interstitial H in amorphous In-Ga-Zn oxide (In:Ga:Zn = 2:2:1), mean over samples by DD-PBE0 + transition-state theory with r²SCAN prefactors (remark: a learned potential made the glass; the activation energy is too high, to judge by measurements) → effective activation energy of defect diffusion, charge state +1, 100 to 400 °C 1.29 eV
H interstitial in amorphous InGaZnO₄ (cooling rate 270 K/ps), sample #8, 168 atoms by r²SCAN + transition-state theory (remark: a learned potential made the glass; the activation energy is too high, to judge by measurements) → effective activation energy of defect diffusion, charge state +1, 100 to 400 °C 1.04 eV, log10 of the Arrhenius prefactor of the diffusivity in cm²/s for charge +1 between 100 and 400 °C -2.3
H_i in a-Ga-Zn-O (Ga:Zn = 1:2), sample #5, 156 atoms by DD-PBE0 + transition-state theory with r²SCAN prefactors (remark: a learned potential made the glass; the activation energy is too high, to judge by measurements) → effective activation energy of defect diffusion, charge state +1, 100 to 400 °C 1.39 eV, log10 of the Arrhenius prefactor of the diffusivity in cm²/s for charge +1 between 100 and 400 °C -1.7
interstitial hydrogen in amorphous Ga₂O₃, sample #4, 180 atoms by HSE06 (relaxed in HSE06) + transition-state theory with r²SCAN prefactors (remark: a learned potential made the glass; the activation energy is too high, to judge by measurements) → effective activation energy of defect diffusion, charge state +1, 100 to 400 °C 1.10 eV, log10 of the Arrhenius prefactor of the diffusivity in cm²/s for charge +1 between 100 and 400 °C -2.3